First-principles data

We ran optB86b-vdW on r2SCAN geometries on Ag migration by the vacancy mechanism in NiAl (Pm-3m) (on Ni's site, paired with a vacancy of Ni, rich limits set by the pure elements or spontaneous vacancies, ignoring other compounds) (remark: the same calculation in r2SCAN missed its lab check; an upper bound; diffusion in real samples may be far faster) and found that its activation energy for diffusion including vacancy formation in the nickel-rich limit is 3.47 eV and its activation energy for diffusion including vacancy formation in the aluminum-rich limit is 2.41 eV.
When the removal of one surface atom as SiBr(g) on Si(110), with one H on each top Si atom, after replacing 2.4 H per nm² by Br (1.25 nm² cell) is calculated with r2SCAN+rVV10 (remark: not checked against measurements; an upper bound), the energy of removal at the most favourable site found, using surface ligands where any are needed is 5.72 eV.
We ran RPBE at r2SCAN's lattice on a Si_Ga-Hᵢ pair in beta-Ga₂O₃ (C2/m) (charge 0, at a 4-fold site of Ga, C1 symmetry, local vibrational mode: the 3rd highest of 5, a bend or wag of H across its bonds to Si and Ga) and found that its harmonic vibrational frequency is 1152 cm⁻¹.
We ran DD-PBE0 on HSE06 geometries on Ruᵢ in monoclinic HfO₂ (charge +3, spin 1/2, about Ci symmetry, nucleus: O with 3 Hf at 2.06 to 2.08 Å, 3.7 Å from the atom with the most spin, mean of 2 alike) and found that its ¹⁷O A_iso is -0.97 MHz, its anisotropic part b of the ¹⁷O hyperfine interaction (A∥ = a_iso + 2b) is -0.77 MHz, its CQ(¹⁷O) is -0.78 MHz and its site spin magnetisation (Voronoi-cell integration) is 0.003 electrons.
When the gas-phase reaction In(tBu)3 → InH(tBu)2 + Me2C=CH2 is calculated with PBE0-D3(BJ) (remark: not checked against measurements), the enthalpy of reaction at 298 K is 78.4 kJ/mol and the ΔS_rxn at 298 K and 1 bar is 192 J/(mol K).
When the gas-phase dissociation MoCl4(NCMe)2⁻ → MoCl4(NCMe)⁻ + MeCN (NCMe: acetonitrile) is calculated with ωB97M-V//ωB97X-D3(BJ) (remark: not checked against measurements), the D(0 K) is 0.62 eV.
We ran scalar-relativistic r2SCAN on an isolated neutral B–Te atom pair (lowest-energy state found, with respect to the isolated atoms) (remark: not checked against measurements) and found that its V(r = 1.6 Å) is -1.454 eV and its V(r = 1.8 Å) is -3.842 eV.
We ran HSE06-D3(BJ)//r2SCAN+rVV10 on the reaction O-H* + Zr(NMe2)4 → O-Zr(NMe2)3* + HNMe2 (Zr(NMe2)4 = tetrakis(dimethylamido)zirconium) at a full inhibitor layer of (dimethylamino)trimethylsilane (bound by SiMe3(NMe2) + H* → SiC3H9* + C2H7N; 2.8 per nm²), less one molecule per cell, on amorphous SiO₂ with 4.1 OH/nm² (surface cell area 1.45 nm²) (remark: not checked against measurements; from a constrained structure, not a true saddle; one patch of a glass that a learned potential made; the slab has a lower form) and found that its ETS relative to the separated reactants is -0.55 eV and its activation barrier from the adsorbed state is 0.30 eV.